Calculated properties

Zr₂CdC [P6₃/mmc] | r2SCAN | density: 6.929 g/cm³ | mean distance to the nearest neighbour: 2.525 Å | lattice constant a: 3.332 Å | lattice constant c: 15.30 Å | mean distance from the Cd site to its 12 nearest neighbours: 3.271 Å
In₆PSb₅ [C222], at 0.5 GPa | PBEsol (remark: without LO-TO splitting) | top optical phonon: 289 cm⁻¹
V₂W₃CN₄ [P3m1] | PBEsol | bulk modulus: 382 GPa
MgZnYSi₂ [Pmmm] | PBEsol (remark: doubtful: the cell and its end members may not have kept one structure) | energy of mixing from Mg2YSi2 and Zn2YSi2 in the P4/mmm structure: -17.96 meV/atom
MgY₂O₄ [Cmcm] | PBEsol | mean electronic relative permittivity: 4.223 | long-wavelength refractive index (mean over directions): 2.055
BaSn₂N₂ [R3̄m] | rev-vdW-DF2 | shear modulus (Hill average): 27.95 GPa | Young's modulus (Hill average): 70.91 GPa | elastic constant C11: 111.4 GPa | elastic constant C12: 55.15 GPa | elastic constant C13: 38.75 GPa | elastic constant C33: 43.58 GPa
ordered HgS₀.₂Te₀.₈ [Imm2] | MVS | theoretical band gap: 0.68 eV
SrCaLa4In2N2 [I4/mmm] | HSE06 | density of states within about 0.4 eV of the Fermi level: 0.343 states/eV per atom | shear modulus (Hill average): 45.42 GPa | Young's modulus (Hill average): 109.9 GPa | highest zone-centre vibration of the computed cell: 378.4 cm⁻¹ | Poisson's ratio (Hill average): 0.210 | longitudinal speed of sound in a polycrystal: 4.614 km/s